DFT results

Compound, Theory, Remark, Reaction energy (each species adsorbed separately) [eV]
the reaction CCH2CH2CH(O)CHC* + O* → CCH2CHCH(O)CHC* + OH* on Ru(0001), optB88-vdW//rev-vdW-DF2, not checked against measurements, 1.17
the reaction CHNH2* → CNH2* + H* on Mo(110), r2SCAN+rVV10//rev-vdW-DF2, not checked against measurements, -0.61